crystal & symmetry & theory & absolute c-axis piezoelectric strain coefficient d$_{33}$ [pC/N] \\
\hline
Cd$_{5}$OS$_{4}$ & I$\bar{4}$ & r2SCAN+rVV10, for one domain at 0 K & 0.0 \\
Cd3Se2S & Cmc21 & r2SCAN, for one domain at 0 K & 7.5 \\
Hg2BeTe3 & Imm2 & r2SCAN, for one domain at 0 K & 2.2 \\
Cu2ZnSiS4 & Pmn21 & r2SCAN, for one domain at 0 K & 1.8 \\
ordered Mg$_{0.5}$Cd$_{0.5}$Te & P$\bar{4}$m2 & r2SCAN+rVV10, for one domain at 0 K & 0.0 \\